Simulation summary

When the point defect Va_In in cubic indium oxide (charge -2, spin 1/2, on the In site with 6 O at a mean 2.19 Å, about C1 symmetry, nucleus: In with 6 O at 2.07 to 2.28 Å, 2.28 Å from the atom with the most spin) is calculated with HSE06 (remark: this charge is never the stable one; the isotropic part lacks core polarization), the isotropic ¹¹⁵In hyperfine coupling a is -117 MHz and the axial ¹¹⁵In hyperfine coupling b (A∥ = a + 2b) is -1.33 MHz.